Calculated properties

We ran r²SCAN+rVV10 on t-ZrO$_{2}$:Nd (P42/nmc) with 6.25% Nd on the cation sublattice and 1.56% charge-compensating V_O on the O sublattice (in-plane cell vectors of the polar phase's (001) plane scaled by 0% biaxial strain, own orientation of lowest energy, one special quasi-random Zr$_{30}$Nd$_{2}$O$_{63}$ cell) and found that its CN_eff(Nd) is 7.8, its mean bond length at Nd sites is 2.394 Å, its CN_eff(Zr) is 6.3, its mean bond length at Zr sites is 2.144 Å, its CN_eff(O) is 3.2 and its mean bond length at O sites is 2.154 Å.